DFT results

crystal  symmetry  system  theory  result  experimental value
tetragonal NaSrSbI2  #129  -  DFT-r2SCAN  transparency bandwidth above the lowest plasmon energy 0.61 eV; width of the hyperbolic energy window 1.86 eV; C* 49; L* 58; a* (redness/greenness) 32; color coordinate b* 38  -
cubic RhPS  #198  temperature: 300  DFT-r2SCAN  four-phonon contribution to the total scattering rate of heat-carrying phonons at room temperature (BTE, r2SCAN) 2 %; thermal-conductivity-weighted median phonon mean free path at room temperature from r2SCAN BTE calculations 197.6 nm  -
trigonal Tl2PdTe3  #164  -  anisotropic Eliashberg theory in r2SCAN  anisotropic Migdal–Eliashberg critical temperature T_c calculated with r²SCAN 2.7 K  -
rhombohedral Sr2PtBr2  #166  -  DFT-r2SCAN  computed E_P at the smallest direct gap 2.15 eV; computed optical absorption edge minus bandgap 0.00 eV  -
rhombohedral SnSb2Te4  #166  -  DFT-HSE06  heat of formation -0.17 eV atom⁻¹  formation enthalpy = -143.6 kJ/mol (298 K, EMF measurements)
Pb2HgBr6  P-1  -  r2SCAN with spin-orbit coupling  r2SCAN+SOC band gap 2.60 eV  -
trigonal Sr2HgN  #164  -  r2SCAN+rVV10  volume 25.1 Å³ per atom  -
monoclinic TlGeI2Cl  #8  -  DFT-r2SCAN  high-frequency relative permittivity 7.86  -